Calculations on BeZnCd4Se6 in Cm with PET-OMAD-S (machine-learned potential) yield a formation energy per atom of -0.61 eV/atom.

With HSE06 hybrid DFT, we obtain for VW2C2N in Amm2 a formation energy per atom of -0.47 eV/atom.

Calculations on In3AlSe6 in Cm with r²SCAN+D4 yield a formation energy per atom of -0.74 eV/atom.

Calculations on Ga5N2As2Sb in R3m with PET-OMAD-S (machine-learned potential) yield a formation energy per atom of -0.03 eV/atom.

Calculations on Zr4GaSnN2 in P-6m2 with MACE-MPA-0 (machine-learned potential) yield a formation energy per atom of -1.15 eV/atom.

With vdW-DF3-opt1, we obtain for HfPdIn2 in P4/mmm a formation energy per atom of -0.38 eV/atom.

With AM05, we obtain for In2B3As2Sb3 in Imm2 a formation energy per atom of 0.35 eV/atom.

With vdW-DF3-opt2, we obtain for Hf2NbTe6 in P-31m a formation energy per atom of -0.67 eV/atom.

With r2SCAN meta-GGA, we obtain for Ti2Ge in I4/mcm a formation energy per atom of -0.62 eV/atom.

Calculations on InBPSb in P2_1/m with DFT-LDA yield a formation energy per atom of 0.24 eV/atom.

With TM, we obtain for ZnPb3Te4 in P-43m a formation energy per atom of -0.08 eV/atom.

Calculations on LiAgP2 in C2/m with PET-MAD-S 1.6 (machine-learned potential) yield a formation energy per atom of -0.26 eV/atom.

Calculations on LiLaTe2 in R-3m with r²SCAN-L yield a formation energy per atom of -1.54 eV/atom.

With SCAN, we obtain for α-AuTi3 in Pm-3m a formation energy per atom of -0.44 eV/atom.

Calculations on AgAsO3 in C2/m with PBEsol+D3(BJ) (remark: doubtful: it includes the strain energy of another functional's geometry) yield a formation energy per atom of -0.94 eV/atom.

Calculations on LiCdBO3 in P-1 with MACE-MPA-0+D3(BJ) (machine-learned potential) yield a formation energy per atom of -2.13 eV/atom.

Calculations on Al2B3P4Sb in R3m with GGA-PBEsol yield a formation energy per atom of -0.10 eV/atom.

Calculations on Cd4Zn2Se5Te in Cm with BLYP+D3(BJ) yield a formation energy per atom of -0.52 eV/atom.

Calculations on WVC in P-3m1 with PET-MAD-S 1.6 (machine-learned potential) yield a formation energy per atom of -0.34 eV/atom.

Calculations on AuSnBi in F-43m with HSE06 hybrid DFT yield a formation energy per atom of -0.01 eV/atom.

With PET-MAD-S 1.6 (machine-learned potential), we obtain for GeV3C3Sn in Amm2 a formation energy per atom of 0.34 eV/atom.

Calculations on VCu in Pm-3m with BLYP yield a formation energy per atom of 0.29 eV/atom.

With r2SCAN meta-GGA, we obtain for BaPdAlGa in R3m a formation energy per atom of -0.59 eV/atom.

Calculations on HfZr2S3Se3 in P3m1 with LAK (remark: doubtful: it includes the strain energy of another functional's geometry) yield a formation energy per atom of -1.65 eV/atom.